Calculated properties

We ran SG4 on intermetallic MgTiAgIn (P4mm, #99) and found that its lowest zone-center optical phonon frequency (negative if imaginary) is 86.37 cm^-1.

We ran MACE-MPA-0 (machine-learned potential) on intermetallic WZnAl₂ (I4/mmm, #139) and found that its lowest zone-center optical phonon frequency (negative if imaginary) is 107.8 cm^-1.